Calculations on C₂GaMgMn₄ (P6̄m2, No. 187) with r2SCAN yield an elastic modulus c11 of 267 GPa, an elastic modulus c12 of 72.1 GPa, an elastic modulus c13 of 55.8 GPa, an elastic modulus c33 of 250 GPa and an elastic modulus c44 of 73.7 GPa.
With r2SCAN, we obtain for MoNb₅Ta₂ (I4/mmm, No. 139) an elastic modulus c11 of 235 GPa, an elastic modulus c12 of 192 GPa, an elastic modulus c13 of 149 GPa, an elastic modulus c33 of 276 GPa, an elastic modulus c44 of 14.1 GPa and an elastic modulus c66 of 60.5 GPa.
Calculations on IrRh₂Sc (Cmmm, No. 65) with r2SCAN yield an elastic modulus c11 of 418 GPa, an elastic modulus c12 of 195 GPa, an elastic modulus c13 of 101 GPa, an elastic modulus c22 of 344 GPa, an elastic modulus c23 of 173 GPa and an elastic modulus c33 of 366 GPa.
Calculations on Lu(CH₃ON)₂(HCO₂)₃ (C2, No. 5) with r2SCAN yield an elastic modulus c11 of 81.6 GPa, an elastic modulus c12 of 33.3 GPa, an elastic modulus c13 of 31.3 GPa, an elastic modulus c22 of 47.3 GPa, an elastic modulus c23 of 27.1 GPa and an elastic modulus c33 of 70.4 GPa.
With r2SCAN, we obtain for AgAsS₂ (C2/c, No. 15) an elastic modulus c44 of 7.3 GPa, an elastic modulus c55 of 19.6 GPa, an elastic modulus c66 of 6.1 GPa, an elastic modulus c15 of -0.7 GPa, an elastic modulus c25 of 6.7 GPa and an elastic modulus c35 of -16.1 GPa.
Calculations on Sc2PtSn2 (C2/m) with r2SCAN yield an elastic modulus c44 of 53.1 GPa, an elastic modulus c55 of 39.8 GPa, an elastic modulus c66 of 37.1 GPa, an elastic modulus c15 of -2.0 GPa, an elastic modulus c25 of 10.8 GPa and an elastic modulus c35 of 8.6 GPa.
Calculations on As₂P₂Sc₅ (Cmce, No. 64) with r2SCAN yield an elastic modulus c11 of 215 GPa, an elastic modulus c12 of 51.4 GPa, an elastic modulus c13 of 54.8 GPa, an elastic modulus c22 of 167 GPa, an elastic modulus c23 of 36.9 GPa and an elastic modulus c33 of 170 GPa.
With r2SCAN, we obtain for Au₂CuZn₆ (C2/m, No. 12) an elastic modulus c44 of 52.4 GPa, an elastic modulus c55 of 28.7 GPa, an elastic modulus c66 of 56.2 GPa, an elastic modulus c15 of 13.5 GPa, an elastic modulus c25 of -6.2 GPa and an elastic modulus c35 of -9.9 GPa.
With r2SCAN, we obtain for Ga₃GePt₄ (Pm, No. 6) an elastic modulus c11 of 313 GPa, an elastic modulus c12 of 136 GPa, an elastic modulus c13 of 128 GPa, an elastic modulus c22 of 120 GPa, an elastic modulus c23 of 91.7 GPa and an elastic modulus c33 of 139 GPa.
With r2SCAN+U+rVV10, we obtain for AuF₆Ti (C2/m, No. 12) (remark: elastically unstable) an elastic modulus c44 of 25.4 GPa, an elastic modulus c55 of 27.8 GPa, an elastic modulus c66 of 23.9 GPa, an elastic modulus c15 of 1.7 GPa, an elastic modulus c25 of -24.8 GPa and an elastic modulus c35 of 0.4 GPa.
Calculations on C₈H₁₆N₂O₁₂Se₂V₂ (P1̄, No. 2) with r2SCAN+rVV10 yield an elastic modulus c11 of 67.5 GPa, an elastic modulus c12 of 12.4 GPa, an elastic modulus c13 of 18.8 GPa, an elastic modulus c22 of 34.5 GPa, an elastic modulus c23 of 18.2 GPa and an elastic modulus c33 of 64.8 GPa.
With r2SCAN, we obtain for Ag₂Au₄Zn₃ (C2/m, No. 12) an elastic modulus c46 of 16.0 GPa.
With r2SCAN+rVV10, we obtain for C10H9NO4 (P-1) an elastic modulus c24 of -16.5 GPa, an elastic modulus c25 of -6.9 GPa, an elastic modulus c26 of 12.9 GPa, an elastic modulus c34 of -8.0 GPa, an elastic modulus c35 of -3.2 GPa and an elastic modulus c36 of 3.1 GPa.
With r2SCAN, we obtain for Cu₂Mg₂Zn (C2/c, No. 15) an elastic modulus c46 of -3.0 GPa.
Calculations on B₉Cs₂HgSe₉ (P1̄, No. 2) with r2SCAN yield an elastic modulus c45 of -1.3 GPa, an elastic modulus c46 of -1.5 GPa and an elastic modulus c56 of 1.4 GPa.
Calculations on TiV3O8 (P1) with r2SCAN+U yield an elastic modulus c24 of -12.4 GPa, an elastic modulus c25 of 6.6 GPa, an elastic modulus c26 of 4.0 GPa, an elastic modulus c34 of 2.9 GPa, an elastic modulus c35 of 7.8 GPa and an elastic modulus c36 of 6.2 GPa.